First-principles data

lanthanum neptunium oxide (La2NpO6) [Fddd, no. 70]
functional: r²SCAN
net magnetization: 0.00 μ_B/atom

Cu2MgGeO4 [C2/m, no. 12]
functional: HSE06
theoretical band gap E_g: 2.18 eV